According to r2SCAN, the Y-Sn compound YSn in No. 62 has a CIELAB lightness of 73, an a* value of 2, a b* of -1 and a C*ab of 2. At the r2SCAN level, C2 Na1 O6 Rb2 in No. 166 shows an O magnetic moment of 0.11 Bohr magnetons. According to HSE06, RbPuGe2Cl8 in P-1 has a calculated minimum direct band gap of 3.36 eV. According to r2SCAN, the lanthanum nickel nitride LaNiN₃ in No. 65 has a reflectivity (450 nm) of 44 %, a reflectivity (550 nm) of 42 %, a reflectivity (633 nm) of 45 % and a reflectivity (650 nm) of 45 %. According to r2SCAN, FeCo2Pt in I-4m2 has an average QTAIM charge of Fe of 0.60 e, an average QTAIM charge of Co of 0.23 e and an average QTAIM charge of Pt of -1.05 e. At the r2SCAN level, the Ti-Al compound TiAl in No. 62 shows a single-crystal elastic constant C11 of 217 GPa, a single-crystal elastic constant C12 of 94.1 GPa, a single-crystal elastic constant C13 of 18.6 GPa, a single-crystal elastic constant C22 of 219 GPa, a single-crystal elastic constant C23 of 39.4 GPa and a single-crystal elastic constant C33 of 299 GPa. According to r2SCAN, the Y-Ti-Co compound YTiCo₂ in No. 123 has an ε1 at 633 nm of 8.0 and an ε2 at 633 nm of 23. According to r2SCAN + SOC, ZnGa2O4 in Imma has a spin-splitting energy ΔE (VB) of 0.00 meV, a valence-band spin-splitting coefficient α of 0.00 eV Å, a spin splitting of the conduction band of 0.00 meV and a conduction-band spin-splitting constant α of 0.00 eV Å.